{"formula": "(010) Cs3NaPt2(CN)8·3H2O surface", "sg": "#15", "case": "terminated by Pt2C8N6 over 2 N, from the bulk band edges", "xc": "r²SCAN+rVV10", "ionization energy [eV]": 6.4}